Co(CH3N(CH2)CH2CH2N(CH3)CH3)/CoAl(110) (Al/Co termination) by rev-vdW-DF2 => d_max(Co-N) within the adsorbate 2.21 Å, d_max(C-N) within the adsorbate 1.54 Å, length of the C–C bond in the adsorbed state 1.52 Å